Calculated properties

r2SCAN+rVV10 predicts that xilingolite (Pb3Bi2S6) has a stiffness matrix element C44 of 13.8 GPa, a stiffness matrix element C55 of 24.1 GPa, a stiffness matrix element C66 of 40.9 GPa, a stiffness matrix element C15 of 1.0 GPa, a stiffness matrix element C25 of -1.6 GPa and a stiffness matrix element C35 of -0.8 GPa.
r2SCAN+U+rVV10 predicts that CdI2-type MnI2 has a stiffness matrix element C11 of 51.5 GPa, a stiffness matrix element C12 of 15.9 GPa, a stiffness matrix element C13 of 7.5 GPa, a stiffness matrix element C33 of 23.6 GPa, a stiffness matrix element C44 of 6.0 GPa and a stiffness matrix element C14 of -1.4 GPa.